First-principles data

* C-type VP3O9: r2SCAN+U P–O nearest-neighbor distance 1.48 Å, V–O nearest-neighbor distance 1.97 Å
* cubic Sr3Ir4Ga4 (I-43m, no. 217): PBEsol+SOC Eliashberg coupling constant λ 0.52, share of the total EPC constant due to the three lowest-frequency phonon branches 17 %, superconducting Tc 1.0 K, superconducting critical temperature Tc (anisotropic calculation) 1.0 K, Tc^McMillan 1.2 K, superconducting transition temperature from the Allen–Dynes formula 1.2 K
* hexagonal WN2 (P6422, no. 181): r2SCAN meta-GGA (remark: signs depend on the cell's orientation) r41 (electronic contribution) 0.00 pm/V
* triclinic BaCo4InO7 (P1, no. 1): r2SCAN+U gravimetric heat capacity at constant volume (298 K) 0.438 J g⁻¹ K⁻¹
* cubic Ru2ZrSi (Fm-3m, no. 225), calculated at 300 K: r2SCAN meta-GGA wavenumber below which vibrational modes carry 50% of the heat current 134 cm⁻¹, wavenumber below which vibrational modes carry 90% of the heat current 220 cm⁻¹
* tetragonal BaBi2Ta2O9 (I4/mmm, no. 139), hole transport: r2SCAN+SOC maximum S²σ/τ at 300 K 8.1 ×10¹⁰ W/(m K² s), maximum S²σ/τ at 600 K 17 ×10¹⁰ W/(m K² s), maximum S²σ/τ at 900 K 26 ×10¹⁰ W/(m K² s)
* monoclinic Tl2ZrS3 (P21/m, no. 11), n-type conduction: HSE06+SOC maximum S²σ/τ at 300 K 15 ×10¹⁰ W/(m K² s), maximum S²σ/τ at 600 K 36 ×10¹⁰ W/(m K² s), maximum S²σ/τ at 900 K 53 ×10¹⁰ W/(m K² s)
* Ca2PO3N (Pnma), N 1s core level, reference: TiN, in space group 225: r2SCAN meta-GGA core-electron binding energy (CEBE) measured from the VB top 395.01 eV, ΔBE -2.16 eV, initial-state core-level shift -3.82 eV, final-state part of the XPS binding energy shift 1.67 eV
* La3BiO3 (C2/m), electrons: r2SCAN+SOC (remark: The undoped crystal's own electrons and holes change the coefficient by 10 μV/K or more up to 10¹⁸ per cm³ at 600 K and up to 10²⁰ at 900 K, and the second set's often at heavier doping and lower temperature too. Those values, of which some even have their sign reversed, hang on the gap, and on giving electrons and holes the same relaxation time. r2SCAN usually makes a gap too narrow. HSE06 gives these bands a gap of 0.89 eV) Seebeck coefficient at 300 K and a carrier concentration of 1e+18 cm⁻³ -610 μV K⁻¹, Seebeck coefficient at 300 K and a carrier concentration of 1e+19 cm⁻³ -413 μV K⁻¹, Seebeck coefficient at 300 K and a carrier concentration of 1e+20 cm⁻³ -229 μV K⁻¹, Seebeck coefficient at 300 K and a carrier concentration of 1e+21 cm⁻³ -90 μV K⁻¹
* triclinic NH4Ge3O4(BO4) (P-1, no. 2), n-type conduction: HSE06+SOC Seebeck coefficient at 900 K and a carrier concentration of 1e+18 cm⁻³ -547 μV K⁻¹, Seebeck coefficient at 900 K and a carrier concentration of 1e+19 cm⁻³ -350 μV K⁻¹, Seebeck coefficient at 900 K and a carrier concentration of 1e+20 cm⁻³ -166 μV K⁻¹
* hexagonal TlNiF3 (P63/mmc, no. 194): r2SCAN+U average vibrational frequency of the thallium atoms 53 cm⁻¹, average vibrational frequency of the nickel atoms 227 cm⁻¹, average vibrational frequency of the fluorine atoms 254 cm⁻¹
* monoclinic BiAlSe (P21/m, no. 11), calculated at 600 K: r2SCAN+rVV10 κL,a 0.38 W/mK, LTC along the b-axis 2.9 W/mK, lattice thermal conductivity along [001] 0.98 W/mK
* monoclinic Ca2CoSbO6 (P21/c, no. 14): r2SCAN+U (remark: without LO-TO splitting) ω_max(Γ) 720 cm⁻¹
* hexagonal Li2Sb (P-62c, no. 190), hole transport: r2SCAN+SOC (remark: The undoped crystal's own electrons and holes change the coefficient by 10 μV/K or more up to 10²¹ per cm³ at 300 K, up to 10²¹ at 600 K and up to 10²¹ at 900 K, and the second set's often at heavier doping and lower temperature too. Those values, of which some even have their sign reversed, hang on the overlap, and on giving electrons and holes the same relaxation time. r2SCAN can close a real gap. HSE06 gives these bands no gap) maximum S²σ/τ at 300 K 2.1 ×10¹⁰ W/(m K² s), maximum S²σ/τ at 600 K 0.037 ×10¹⁰ W/(m K² s)
* hexagonal Mo2Ga2C (P63/mmc, no. 194), calculated at 600 K: r2SCAN meta-GGA wavenumber below which vibrational modes carry 50% of the heat current 79 cm⁻¹, wavenumber below which vibrational modes carry 90% of the heat current 215 cm⁻¹
* triclinic BaCu2SnSeS3 (P1, no. 1): r2SCAN+SOC (remark: The undoped crystal's own electrons and holes change the coefficient by 10 μV/K or more up to 10¹⁸ per cm³ at 900 K, and the second set's often at heavier doping and lower temperature too. Those values hang on the gap, and on giving electrons and holes the same relaxation time. r2SCAN usually makes a gap too narrow. HSE06 gives these bands a gap of 1.97 eV) thermopower S (undoped, T = 600 K) -658 μV K⁻¹, thermopower S (undoped, T = 900 K) -428 μV K⁻¹